Computed values

polar orthorhombic (Pca21) Hf0.5Zr0.5O2 with Pb on 3.12% of the cation sites and compensating vacancies on 1.56% of the O sites, unstressed, disorder represented by a single Zr16Hf15PbO63 quasirandom cell by r²SCAN+rVV10 -> Pb effective coordination number 6.0, mean bond length around Pb 2.423 Å, Hf effective coordination number 6.7, mean bond length around Hf 2.129 Å, Zr effective coordination number 6.7, mean bond length around Zr 2.144 Å